Calculated properties

| Compound | Case | Theory | Remark | A_iso(¹⁹⁵Pt) [MHz] |
|---|---|---|---|---|
| As1 Ga1 | point defect Pt_{Ga}, charge -2, spin 1/2, about Cs symmetry, nucleus: Pt with 4 As at 2.41 to 2.42 Å, part of the defect and with the most spin | r2SCAN on HSE06 geometries | transition-metal guests' couplings missed their lab check; much of the isotropic part may be the PAW potential's error; the orbital term is left out, and may be large; in a test radical the isotropic part was over 25% off the all-electron value | -4.44 |